Relaxed structures from a DFT study of Co(Me-amd)2 adsorbed on Co/Si-terminated CoSi2(110)

They can include metastable forms and reference structures, such as a clean host or a free molecule. Learned potentials proposed many of the starting structures, and made any amorphous part.

A slab (C8Co41H18N4Si80), relaxed in rev-vdW-DF2 with the first 72 atoms held:
151
Lattice="13.1029 0 0 -4.3676 12.3535 0 0 0 25" pbc="T T F"
Co 0 0 6
Co 6.551 0 6
Si 2.184 0.772 6
Si 8.735 0.772 6
Si 0 2.316 6
Si 6.551 2.316 6
Co 2.184 3.088 6
Co 8.735 3.088 6
Si 4.368 3.861 6
Si 10.919 3.861 6
Si 2.184 5.405 6
Si 8.735 5.405 6
Co -2.184 6.177 6
Co 4.368 6.177 6
Si 0 6.949 6
Si 6.551 6.949 6
Si -2.184 8.493 6
Si 4.368 8.493 6
Co 0 9.265 6
Co 6.552 9.265 6
Si 2.184 10.037 6
Si 8.735 10.037 6
Si 0 11.581 6
Si 6.551 11.581 6
Co 3.276 0 7.891
Co 9.827 0 7.891
Si 5.46 0.772 7.891
Si 12.011 0.772 7.891
Si 3.276 2.316 7.891
Si 9.827 2.316 7.891
Co -1.092 3.088 7.891
Co 5.459 3.088 7.891
Si 1.092 3.861 7.891
Si 7.643 3.861 7.891
Si -1.092 5.405 7.891
Si 5.46 5.405 7.891
Co 1.092 6.177 7.891
Co 7.643 6.177 7.891
Si 3.276 6.949 7.891
Si 9.827 6.949 7.891
Si 1.092 8.493 7.891
Si 7.643 8.493 7.891
Co -3.276 9.265 7.891
Co 3.276 9.265 7.891
Si -1.092 10.037 7.891
Si 5.46 10.037 7.891
Si -3.276 11.581 7.891
Si 3.276 11.581 7.891
Co 0 0 9.783
Co 6.551 0 9.783
Si 2.184 0.772 9.783
Si 8.735 0.772 9.783
Si 0 2.316 9.783
Si 6.551 2.316 9.783
Co 2.184 3.088 9.783
Co 8.735 3.088 9.783
Si 4.368 3.861 9.783
Si 10.919 3.861 9.783
Si 2.184 5.405 9.783
Si 8.735 5.405 9.783
Co -2.184 6.177 9.783
Co 4.368 6.177 9.783
Si 0 6.949 9.783
Si 6.551 6.949 9.783
Si -2.184 8.493 9.783
Si 4.368 8.493 9.783
Co 0 9.265 9.783
Co 6.552 9.265 9.783
Si 2.184 10.037 9.783
Si 8.735 10.037 9.783
Si 0 11.581 9.783
Si 6.551 11.581 9.783
Co 9.838 0.002 11.619
Co -1.074 3.104 11.608
Co 1.094 6.154 11.634
Co 7.653 6.196 11.634
Co 3.277 9.241 11.633
Co -3.275 9.264 11.647
Si 3.311 11.553 11.632
Co 3.288 0.021 11.734
Si 5.503 0.741 11.741
Si 12.012 0.774 11.674
Si 9.848 2.326 11.668
Si 3.237 2.353 11.724
Si 7.662 3.885 11.677
Si -1.105 5.425 11.714
Si 5.472 5.421 11.683
Si 3.276 6.931 11.684
Si 9.849 6.946 11.712
Si 1.079 8.488 11.693
Si 7.631 8.508 11.708
Si -1.088 10.032 11.68
Si 5.47 10.029 11.704
Si -3.31 11.561 11.663
Co 5.456 3.071 11.774
Si 1.12 3.836 11.754
Si 2.017 0.796 13.367
Si -0.148 2.334 13.546
Co 8.815 3.132 13.51
Si 4.264 3.877 13.525
Si 8.729 5.437 13.543
Co 4.36 6.178 13.54
Si 6.555 6.937 13.54
Si 4.354 8.501 13.538
Si 2.196 10.018 13.535
Si 8.744 10.035 13.536
Si 6.488 11.599 13.545
Si 8.816 0.804 13.555
Si 6.687 2.279 13.556
Si 10.996 3.877 13.568
Si 2.149 5.458 13.563
Co -2.17 6.202 13.595
Si 0.039 6.948 13.561
Si -2.179 8.525 13.555
Co -0.002 9.292 13.553
Co 6.548 9.273 13.584
Si 0.058 11.642 13.614
Co 2.304 12.306 13.559
Co 8.684 12.344 13.558
Co 2.081 3.029 13.767
N 4.421 0.374 15.184
C 5.916 0.582 15.3
N 6.015 2.096 15.304
Co 4.117 2.42 15.346
N 2.196 2.765 15.767
H 1.04 1.013 15.972
H 5.293 5.563 16.029
H 6.878 3.817 16.133
H -1.686 11.944 16.069
H 7.855 2.351 16.348
N 3.852 4.072 16.323
C -0.634 12.105 16.342
C 6.824 2.743 16.354
C 2.561 3.939 16.433
H 2.06 11.168 16.421
H 7.657 0.074 16.472
C 1.24 1.945 16.518
C 2.206 12.254 16.488
H 0.273 2.467 16.623
H 0.61 4.765 16.643
H -0.2 11.122 16.584
C 4.62 5.192 16.821
C 1.585 4.814 17.148
H 3.971 6.024 17.132
H 3.781 0.393 17.238
H 1.917 5.86 17.151
H 6.381 2.591 17.351
H 6.176 0.247 17.46
H 1.628 1.701 17.523
H 5.233 4.881 17.682
H 1.453 4.491 18.194

A slab (C8Co41H18N4Si80), relaxed in rev-vdW-DF2 with the first 72 atoms held:
151
Lattice="13.1029 0 0 -4.3676 12.3535 0 0 0 25" pbc="T T F"
Co 0 0 6
Co 6.551 0 6
Si 2.184 0.772 6
Si 8.735 0.772 6
Si 0 2.316 6
Si 6.551 2.316 6
Co 2.184 3.088 6
Co 8.735 3.088 6
Si 4.368 3.861 6
Si 10.919 3.861 6
Si 2.184 5.405 6
Si 8.735 5.405 6
Co -2.184 6.177 6
Co 4.368 6.177 6
Si 0 6.949 6
Si 6.551 6.949 6
Si -2.184 8.493 6
Si 4.368 8.493 6
Co 0 9.265 6
Co 6.552 9.265 6
Si 2.184 10.037 6
Si 8.735 10.037 6
Si 0 11.581 6
Si 6.551 11.581 6
Co 3.276 0 7.891
Co 9.827 0 7.891
Si 5.46 0.772 7.891
Si 12.011 0.772 7.891
Si 3.276 2.316 7.891
Si 9.827 2.316 7.891
Co -1.092 3.088 7.891
Co 5.459 3.088 7.891
Si 1.092 3.861 7.891
Si 7.643 3.861 7.891
Si -1.092 5.405 7.891
Si 5.46 5.405 7.891
Co 1.092 6.177 7.891
Co 7.643 6.177 7.891
Si 3.276 6.949 7.891
Si 9.827 6.949 7.891
Si 1.092 8.493 7.891
Si 7.643 8.493 7.891
Co -3.276 9.265 7.891
Co 3.276 9.265 7.891
Si -1.092 10.037 7.891
Si 5.46 10.037 7.891
Si -3.276 11.581 7.891
Si 3.276 11.581 7.891
Co 0 0 9.783
Co 6.551 0 9.783
Si 2.184 0.772 9.783
Si 8.735 0.772 9.783
Si 0 2.316 9.783
Si 6.551 2.316 9.783
Co 2.184 3.088 9.783
Co 8.735 3.088 9.783
Si 4.368 3.861 9.783
Si 10.919 3.861 9.783
Si 2.184 5.405 9.783
Si 8.735 5.405 9.783
Co -2.184 6.177 9.783
Co 4.368 6.177 9.783
Si 0 6.949 9.783
Si 6.551 6.949 9.783
Si -2.184 8.493 9.783
Si 4.368 8.493 9.783
Co 0 9.265 9.783
Co 6.552 9.265 9.783
Si 2.184 10.037 9.783
Si 8.735 10.037 9.783
Si 0 11.581 9.783
Si 6.551 11.581 9.783
Co 9.845 0.029 11.62
Co -1.045 3.062 11.607
Co 5.513 3.097 11.61
Co 1.059 6.204 11.616
Co 7.594 6.178 11.61
Co 3.243 9.228 11.642
Si 5.426 10.043 11.647
Si 3.321 11.541 11.607
Si 12.055 0.749 11.735
Si 5.519 0.805 11.675
Si 3.323 2.358 11.691
Si 9.864 2.352 11.704
Si 1.123 3.887 11.675
Si 7.696 3.867 11.715
Si -1.101 5.377 11.679
Si 5.418 5.397 11.715
Si 3.255 6.907 11.707
Si 9.773 6.889 11.652
Si 7.581 8.476 11.702
Si -1.096 10.051 11.702
Si -3.294 11.616 11.741
Co 3.278 0.016 11.774
Si 1.029 8.513 11.755
Co 9.796 9.269 11.785
Co 6.782 0.009 13.432
Si -2.128 8.256 13.362
Si 0.26 11.595 13.43
Si 6.675 2.346 13.541
Si 0.116 2.405 13.521
Co 2.294 3.26 13.537
Co 10.824 6.011 13.539
Co 6.391 9.24 13.505
Si 6.46 11.556 13.535
Si 2.208 0.888 13.602
Si 8.896 0.891 13.618
Co 8.894 3.232 13.601
Si 4.575 3.718 13.618
Si 11.151 3.715 13.629
Si 2.001 5.544 13.617
Si 8.552 5.51 13.578
Co 4.254 6.03 13.601
Si -0.032 6.881 13.596
Si 6.463 6.904 13.558
Si 4.246 8.388 13.583
Si 2.191 10.008 13.579
Si 8.576 10.078 13.555
Co 13.07 0.016 13.669
Co -0.151 9.263 13.679
C -0.378 11.735 15.242
N 2.826 0.327 15.302
H 9.265 7.774 15.289
N -1.034 10.381 15.275
Co -2.789 11.235 15.329
N 8.886 9.84 15.415
N 8.578 12.123 15.662
H -0.295 1.844 15.985
C 8.918 8.503 16.031
H 5.53 0.619 16.107
H 1.919 1.974 16.245
H 1.49 11.239 16.188
H 3.687 1.979 16.326
H 7.906 8.206 16.345
C 8.58 10.901 16.27
C 0.695 11.992 16.282
C 2.798 1.332 16.381
H -1.352 8.629 16.4
C 12.587 0.912 16.516
C -0.8 9.574 16.494
H 0.267 9.316 16.606
H 11.501 0.894 16.704
H 9.603 8.478 16.89
H 0.308 11.961 17.314
H 2.748 0.856 17.373
H -1.133 10.091 17.414
H 0.026 0.908 17.475
H 7.02 10.266 17.57
C 8.059 10.637 17.65
H 8.645 9.871 18.17
H 8.049 11.54 18.264

A slab (C8Co41H18N4Si80), relaxed in rev-vdW-DF2 with the first 72 atoms held:
151
Lattice="13.1029 0 0 -4.3676 12.3535 0 0 0 25" pbc="T T F"
Co 0 0 6
Co 6.551 0 6
Si 2.184 0.772 6
Si 8.735 0.772 6
Si 0 2.316 6
Si 6.551 2.316 6
Co 2.184 3.088 6
Co 8.735 3.088 6
Si 4.368 3.861 6
Si 10.919 3.861 6
Si 2.184 5.405 6
Si 8.735 5.405 6
Co -2.184 6.177 6
Co 4.368 6.177 6
Si 0 6.949 6
Si 6.551 6.949 6
Si -2.184 8.493 6
Si 4.368 8.493 6
Co 0 9.265 6
Co 6.552 9.265 6
Si 2.184 10.037 6
Si 8.735 10.037 6
Si 0 11.581 6
Si 6.551 11.581 6
Co 3.276 0 7.891
Co 9.827 0 7.891
Si 5.46 0.772 7.891
Si 12.011 0.772 7.891
Si 3.276 2.316 7.891
Si 9.827 2.316 7.891
Co -1.092 3.088 7.891
Co 5.459 3.088 7.891
Si 1.092 3.861 7.891
Si 7.643 3.861 7.891
Si -1.092 5.405 7.891
Si 5.46 5.405 7.891
Co 1.092 6.177 7.891
Co 7.643 6.177 7.891
Si 3.276 6.949 7.891
Si 9.827 6.949 7.891
Si 1.092 8.493 7.891
Si 7.643 8.493 7.891
Co -3.276 9.265 7.891
Co 3.276 9.265 7.891
Si -1.092 10.037 7.891
Si 5.46 10.037 7.891
Si -3.276 11.581 7.891
Si 3.276 11.581 7.891
Co 0 0 9.783
Co 6.551 0 9.783
Si 2.184 0.772 9.783
Si 8.735 0.772 9.783
Si 0 2.316 9.783
Si 6.551 2.316 9.783
Co 2.184 3.088 9.783
Co 8.735 3.088 9.783
Si 4.368 3.861 9.783
Si 10.919 3.861 9.783
Si 2.184 5.405 9.783
Si 8.735 5.405 9.783
Co -2.184 6.177 9.783
Co 4.368 6.177 9.783
Si 0 6.949 9.783
Si 6.551 6.949 9.783
Si -2.184 8.493 9.783
Si 4.368 8.493 9.783
Co 0 9.265 9.783
Co 6.552 9.265 9.783
Si 2.184 10.037 9.783
Si 8.735 10.037 9.783
Si 0 11.581 9.783
Si 6.551 11.581 9.783
Co 9.81 0 11.631
Co -1.079 3.076 11.641
Co 5.461 3.074 11.635
Co 1.09 6.191 11.635
Co 7.631 6.189 11.641
Co -3.259 9.265 11.631
Si 5.492 0.742 11.739
Si 12.01 0.746 11.699
Si 3.262 2.305 11.698
Si 9.823 2.324 11.685
Si 1.109 3.857 11.694
Si 7.662 3.869 11.676
Si -1.11 5.396 11.676
Si 5.442 5.407 11.694
Si 9.831 6.941 11.685
Si 3.289 6.96 11.699
Si 1.06 8.523 11.739
Si 7.644 8.519 11.699
Co 3.253 9.296 11.656
Si -1.054 9.989 11.745
Si 5.473 10.03 11.709
Si -3.289 11.589 11.708
Si 3.237 11.629 11.746
Co -1.069 12.323 11.656
Si 8.785 0.775 13.549
Si -0.005 2.31 13.528
Si 6.585 2.369 13.479
Si 4.372 3.864 13.526
Si 10.92 3.863 13.517
Si 2.18 5.401 13.526
Si 8.733 5.403 13.517
Si -0.034 6.896 13.478
Si 6.557 6.955 13.528
Si -2.234 8.49 13.549
Si 2.183 0.757 13.574
Co 2.182 3.083 13.568
Co 8.746 3.09 13.556
Co 4.37 6.181 13.568
Co 10.908 6.175 13.556
Si 4.369 8.508 13.575
Co 6.571 9.276 13.579
Si 2.303 10.021 13.569
Si 8.78 10.012 13.565
Si -0.119 11.597 13.568
Si 6.506 11.607 13.565
Co 8.716 12.342 13.579
Co 6.546 0.054 13.743
Co 0.005 9.211 13.742
Co 1.091 10.809 15.393
N 6.269 0.203 15.702
H 4.63 1.521 15.746
H 1.921 7.744 15.747
N 0.281 9.061 15.701
C 5.542 1.315 16.322
H 6.157 2.233 16.315
H 0.393 7.031 16.312
C 1.008 7.949 16.321
H 8.489 1.439 16.508
H -1.937 7.823 16.51
C -0.742 9.591 16.508
C 2.924 12.027 16.508
H 2.649 0.255 16.559
H 3.907 9.014 16.558
N 2.744 10.749 16.606
N -0.563 10.869 16.605
C 8.336 0.543 17.127
C -1.786 8.721 17.127
H 9.297 0.02 17.213
H -2.748 9.243 17.209
C -1.478 11.784 17.248
C 3.658 9.834 17.25
H 5.271 1.076 17.365
H 1.277 8.187 17.366
H -2.42 11.297 17.544
H 4.595 10.322 17.557
H 8.028 0.867 18.136
H -1.48 8.402 18.137
H 3.184 9.393 18.142
H -1.009 12.217 18.146

A slab (C8Co41H18N4Si80), relaxed in rev-vdW-DF2 with the first 72 atoms held:
151
Lattice="13.1029 0 0 -4.3676 12.3535 0 0 0 25" pbc="T T F"
Co 0 0 6
Co 6.551 0 6
Si 2.184 0.772 6
Si 8.735 0.772 6
Si 0 2.316 6
Si 6.551 2.316 6
Co 2.184 3.088 6
Co 8.735 3.088 6
Si 4.368 3.861 6
Si 10.919 3.861 6
Si 2.184 5.405 6
Si 8.735 5.405 6
Co -2.184 6.177 6
Co 4.368 6.177 6
Si 0 6.949 6
Si 6.551 6.949 6
Si -2.184 8.493 6
Si 4.368 8.493 6
Co 0 9.265 6
Co 6.552 9.265 6
Si 2.184 10.037 6
Si 8.735 10.037 6
Si 0 11.581 6
Si 6.551 11.581 6
Co 3.276 0 7.891
Co 9.827 0 7.891
Si 5.46 0.772 7.891
Si 12.011 0.772 7.891
Si 3.276 2.316 7.891
Si 9.827 2.316 7.891
Co -1.092 3.088 7.891
Co 5.459 3.088 7.891
Si 1.092 3.861 7.891
Si 7.643 3.861 7.891
Si -1.092 5.405 7.891
Si 5.46 5.405 7.891
Co 1.092 6.177 7.891
Co 7.643 6.177 7.891
Si 3.276 6.949 7.891
Si 9.827 6.949 7.891
Si 1.092 8.493 7.891
Si 7.643 8.493 7.891
Co -3.276 9.265 7.891
Co 3.276 9.265 7.891
Si -1.092 10.037 7.891
Si 5.46 10.037 7.891
Si -3.276 11.581 7.891
Si 3.276 11.581 7.891
Co 0 0 9.783
Co 6.551 0 9.783
Si 2.184 0.772 9.783
Si 8.735 0.772 9.783
Si 0 2.316 9.783
Si 6.551 2.316 9.783
Co 2.184 3.088 9.783
Co 8.735 3.088 9.783
Si 4.368 3.861 9.783
Si 10.919 3.861 9.783
Si 2.184 5.405 9.783
Si 8.735 5.405 9.783
Co -2.184 6.177 9.783
Co 4.368 6.177 9.783
Si 0 6.949 9.783
Si 6.551 6.949 9.783
Si -2.184 8.493 9.783
Si 4.368 8.493 9.783
Co 0 9.265 9.783
Co 6.552 9.265 9.783
Si 2.184 10.037 9.783
Si 8.735 10.037 9.783
Si 0 11.581 9.783
Si 6.551 11.581 9.783
Co -1.092 3.089 11.628
Co 5.468 3.072 11.625
Co 1.088 6.203 11.635
Co -3.257 9.263 11.625
Co 3.268 9.271 11.609
Co 5.433 12.349 11.635
Si 5.511 0.755 11.749
Si 11.999 0.763 11.689
Si 3.273 2.342 11.693
Si 9.817 2.321 11.695
Si 1.096 3.875 11.689
Si 7.655 3.853 11.691
Si -1.1 5.413 11.695
Si 5.444 5.398 11.697
Co 7.64 6.179 11.657
Si 3.29 6.949 11.7
Si 9.838 6.94 11.691
Si 1.057 8.523 11.746
Si 7.645 8.51 11.697
Si -1.058 9.994 11.749
Si 5.465 10.024 11.7
Si -3.301 11.575 11.693
Si 3.235 11.605 11.746
Co -1.078 12.344 11.708
Si 2.085 0.841 13.454
Si 6.527 2.352 13.538
Si 10.926 3.856 13.542
Si 8.751 5.394 13.532
Si 6.547 6.952 13.527
Si -2.224 8.504 13.539
Si 2.279 9.973 13.51
Si -0.027 11.6 13.523
Co 13.068 -0.001 13.562
Si 8.774 0.758 13.55
Si -0.044 2.348 13.562
Co 2.172 3.122 13.562
Co 8.726 3.074 13.564
Si 4.399 3.842 13.551
Si 2.154 5.447 13.554
Co -2.173 6.19 13.564
Co 4.365 6.173 13.57
Si 0.027 6.916 13.55
Si 4.342 8.512 13.572
Co 6.554 9.269 13.57
Si 8.763 10.013 13.55
Si 6.502 11.596 13.554
Co 0.041 9.279 13.771
Co 2.182 12.313 13.771
N 0.151 9.463 15.804
Co 0.17 11.459 15.763
N 2.042 12.158 15.807
H 2.094 8.707 16.043
H 3.432 10.602 16.038
H 2.793 1.959 16.141
H -3.129 12.094 16.117
N 4.596 0.919 16.308
N -1.513 10.786 16.314
C 5.898 0.974 16.38
H 0.824 7.545 16.442
C -1.123 9.542 16.378
H 7.691 2.126 16.493
H -1.561 7.456 16.504
C 1.108 8.61 16.516
C 3.175 11.555 16.517
H 4.071 12.197 16.451
C 3.669 1.906 16.807
H 4.122 2.908 16.844
C -2.759 11.32 16.808
H -3.532 10.542 16.889
C 6.746 2.006 17.043
C -1.806 8.389 17.032
H -2.897 8.515 17.023
H 6.238 2.977 17.077
H 1.185 8.893 17.582
H 2.934 11.377 17.581
H 3.323 1.632 17.819
H -2.611 11.78 17.8
H 6.986 1.701 18.076
H -1.477 8.289 18.08
